{"formula": "BaSr3Sb2O", "sg": "I4mm, tetragonal", "xc": "DFT-HSE06", "lattice parameter along the a axis [angstrom]": 5.010, "lattice parameter c [angstrom]": 17.85, "mass density [g/cm^3]": 4.891, "nearest-neighbor distance averaged over all atoms [angstrom]": 2.914, "average distance between each Sr atom and its closest neighbour [angstrom]": 2.532}
{"formula": "Ga2Al3N4P", "sg": "I-4m2, tetragonal", "case": "arsenic-for-nitrogen substitution (AsN) (next to 4 Al), As doping level: 25%", "xc": "DFT-r2SCAN", "lattice parameter along the a axis [angstrom]": 3.461, "lattice parameter c [angstrom]": 23.95, "mean distance between the dopant and its 4 nearest neighbours [angstrom]": 2.354, "volume change per atom [%]": 17.44}